Task: estimate the r2SCAN with HSE06 band edges + a polaron self-interaction correction result for the point defect Mg_{Ge} in tetragonal germanium dioxide (dopant-favourable growth limit, (Δμ_Mg, Δμ_Ge) = (-5.21, -3.25) eV with respect to the elements) (remark: not checked against measurements).
Answer: defect formation energy of the -1 charge state for E_F at the valence band edge 4.64 eV

Q: What does r2SCAN with HSE06 band edges give for the point defect N_{As} in zinc-blende aluminum arsenide (dopant-favourable growth limit, (Δμ_N, Δμ_As) = (-3.26, -1.25) eV with respect to the elements) (remark: not checked against measurements)?
A: The defect formation energy of the 0 charge state for E_F at the valence band edge is 2.26 eV, the defect formation energy of the -1 charge state for E_F at the valence band edge is 4.53 eV, the defect formation energy of the -2 charge state for E_F at the valence band edge is 7.18 eV and the defect formation energy at mid-gap is 2.26 eV.

Task: estimate the r2SCAN with HSE06 band edges result for the point defect Co_{Sn} in rutile tin dioxide (dopant-favourable growth limit, (Δμ_Co, Δμ_Sn) = (-1.77, -3.41) eV with respect to the elements) (remark: the defect may not keep this charge in a larger cell; not checked against measurements).
Answer: defect formation energy of the +2 charge state for E_F at the valence band edge 1.42 eV

Task: estimate the r2SCAN+rVV10 with HSE06 band edges result for the point defect Ni_{W} in 2H-tungsten disulfide (space group P63/mmc) (dopant-favourable growth limit, (Δμ_Ni, Δμ_W) = (-0.71, -2.04) eV with respect to the elements) (remark: the defect may not keep this charge in a larger cell; not checked against measurements).
Answer: defect formation energy of the +2 charge state for E_F at the valence band edge 3.82 eV

Task: estimate the r2SCAN with HSE06 band edges result for the point defect Co_{i} in 3C-silicon carbide (space group F-43m) (optimal growth conditions for doping, Co at -0.4 eV on a chemical-potential scale where the pure element is 0) (remark: a lower state may be missing; an unsure finite-size correction; not checked against measurements).
Answer: defect formation energy of the +3 charge state for E_F at the valence band edge 3.08 eV

Q: What does r2SCAN with HSE06 band edges + a hydrogenic model with r2SCAN's band mass give for the point defect B_{O} in anatase titanium dioxide (dopant-favourable growth limit, (Δμ_B, Δμ_O) = (-0.57, -3.89) eV with respect to the elements) (remark: not checked against measurements)?
A: The defect formation energy of the +4 charge state for E_F at the valence band edge is -12.20 eV, the defect formation energy of the +3 charge state for E_F at the valence band edge is -8.64 eV, the defect formation energy of the +2 charge state for E_F at the valence band edge is -5.04 eV, the defect formation energy of the +1 charge state for E_F at the valence band edge is -1.43 eV and the defect formation energy of the 0 charge state for E_F at the valence band edge is 2.20 eV.

Task: estimate the r2SCAN with HSE06 band edges result for interstitial B in GaAl7N8 (space group Cm) (an ordered alloy, in the growth that favours it most, with chemical potentials relative to the elements of -1.45 eV for B) (remark: a lower state may be missing; not checked against measurements).
Answer: defect formation energy of the +2 charge state for E_F at the valence band edge 1.09 eV, defect formation energy of the +1 charge state for E_F at the valence band edge 4.02 eV, defect formation energy of the 0 charge state for E_F at the valence band edge 7.54 eV, defect formation energy of the -1 charge state for E_F at the valence band edge 11.62 eV, defect formation energy of the -2 charge state for E_F at the valence band edge 16.93 eV and defect formation energy at mid-gap 6.32 eV

Q: What does r2SCAN with HSE06 band edges + a hydrogenic model with r2SCAN's band mass give for the point defect Au_{i} in bixbyite indium oxide (optimal growth conditions for doping, Au at 0 eV on a chemical-potential scale where the pure element is 0) (remark: a lower state may be missing; not checked against measurements)?
A: The defect formation energy of the 0 charge state for E_F at the valence band edge is 4.49 eV.

Q: What does HSE06 give for the point defect As_{i} in Al7ScN8 (space group Cm) (ordered compound, μ_i set to the pure elements) (remark: a lower state may be missing; the guest may have taken a host atom's site; not checked against measurements)?
A: The defect formation energy of the -3 charge state for E_F at the valence band edge is 20.03 eV.

Task: estimate the HSE06 result for As on O's site in monoclinic ZrO2 (space group P21/c) (on the 4e site with 3 Zr + 1 O neighbours at a mean 2.21 Å, with the pure elements as reservoirs) (remark: an unsure finite-size correction; not checked against measurements).
Answer: defect formation energy of the +5 charge state for E_F at the valence band edge -5.11 eV

Task: estimate the r2SCAN with HSE06 band edges result for the point defect Ge_{Hf} in HZO (space group Cmmm) (dopant-favourable growth limit, (Δμ_Ge, Δμ_Hf) = (-3.38, -9.21) eV with respect to the elements) (remark: the host itself is unstable; the chemical potentials are unsure; not checked against measurements).
Answer: defect formation energy of the +2 charge state for E_F at the valence band edge 0.38 eV, defect formation energy of the 0 charge state for E_F at the valence band edge 0.90 eV, defect formation energy of the -1 charge state for E_F at the valence band edge 5.16 eV, defect formation energy of the -2 charge state for E_F at the valence band edge 8.55 eV and defect formation energy at mid-gap 0.90 eV

Task: estimate the r2SCAN with HSE06 band edges result for the point defect As_{O} in beta-gallium oxide (4i Wyckoff site, 3 Ga neighbours, mean distance 1.87 Å, most favourable growth conditions, Δμ_As = 0 eV and Δμ_O = -2.88 eV relative to the elemental phases) (remark: not checked against measurements).
Answer: defect formation energy of the +2 charge state for E_F at the valence band edge -0.44 eV, defect formation energy of the +1 charge state for E_F at the valence band edge 0.96 eV, defect formation energy of the -1 charge state for E_F at the valence band edge 8.15 eV and defect formation energy at mid-gap 3.06 eV

Task: estimate the r2SCAN with HSE06 band edges result for interstitial Ti in alpha-AlF3 (space group R-3c) (in the growth that favours it most, with chemical potentials relative to the elements of -0.13 eV for Ti) (remark: a lower state may be missing; not checked against measurements).
Answer: defect formation energy of the +1 charge state for E_F at the valence band edge -2.07 eV, defect formation energy of the 0 charge state for E_F at the valence band edge 6.38 eV, defect formation energy of the -1 charge state for E_F at the valence band edge 15.38 eV and defect formation energy of the -2 charge state for E_F at the valence band edge 25.55 eV

Task: estimate the r2SCAN with HSE06 band edges result for the point defect Cr_{Si} in GeSi3 (space group P-4m2) (chemically ordered alloy, 2g lattice site, coordination shell of 2 Si and 2 Ge with mean radius 2.38 Å, chemical potential limit most favourable to the defect (Cr: -0.79 eV, Si: 0 eV, pure elements taken as zero)) (remark: not checked against measurements).
Answer: defect formation energy of the 0 charge state for E_F at the valence band edge 2.91 eV, defect formation energy of the -1 charge state for E_F at the valence band edge 3.81 eV and defect formation energy at mid-gap 2.91 eV

Q: What does r2SCAN with HSE06 band edges give for the point defect W_{Ca} in calcium fluoride (space group Fm-3m) (dopant-favourable growth limit, (Δμ_W, Δμ_Ca) = (0, -5.96) eV with respect to the elements) (remark: an unsure finite-size correction; not checked against measurements)?
A: The defect formation energy of the +4 charge state for E_F at the valence band edge is -13.16 eV and the defect formation energy of the +3 charge state for E_F at the valence band edge is -11.61 eV.

Q: What does r2SCAN with HSE06 band edges give for the point defect Ga_{Y} in YAG (YAG) (dopant-favourable growth limit, (Δμ_Ga, Δμ_Y) = (-3.63, -8.43) eV with respect to the elements) (remark: not checked against measurements)?
A: The defect formation energy of the +2 charge state for E_F at the valence band edge is 0.54 eV, the defect formation energy of the 0 charge state for E_F at the valence band edge is 1.72 eV, the defect formation energy of the -1 charge state for E_F at the valence band edge is 6.82 eV, the defect formation energy of the -2 charge state for E_F at the valence band edge is 11.77 eV and the defect formation energy at mid-gap is 1.72 eV.